First-principles data

Formula & Symmetry & System & Method & Remark & Surface energy [J/m2] \\
\hline
NbCoP & P$\bar{6}$2m & (10$\bar{1}$0)-oriented surface, thickness t = 15.6 Å & DFT-r2SCAN & - & 2.7 \\
monoclinic CoGeO$_3$ & - & (001)-oriented surface, thickness t = 7.4 Å & DFT-PBEsol & - & 1.2 \\
Mn$_3$Fe$_3$Co & R3m & (11$\bar{2}$0)-oriented surface, thickness t = 6.1 Å & MEAM (force field) & not the ground state & 1.9 \\
TiRu$_2$Pt$_2$Al$_3$ & P4mm & (110)-oriented surface, thickness t = 8.7 Å & PET-OMat-S (machine-learned potential) & - & 1.6 \\
CsRbPb$_2$Bi$_2$ & Imm2 & (010)-oriented surface, thickness t = 10.5 Å & PET-OMAD-S (machine-learned potential) & - & 0.2 \\
Sc$_6$ZnTe$_2$ & P$\bar{6}$2m & (10$\bar{1}$0)-oriented surface, thickness t = 13.3 Å & BEEF-vdW & doubtful: it includes the strain energy of another functional's geometry & 0.9 \\
SrO$_2$ & Immm & (010)-oriented surface, thickness t = 10.9 Å & r2SCAN+rVV10 & - & 1.0 \\
BaSn$_5$Te$_6$ & C2/m & (010)-oriented surface, thickness t = 6.8 Å & SevenNet-0 (machine-learned potential) & - & 0.3 \\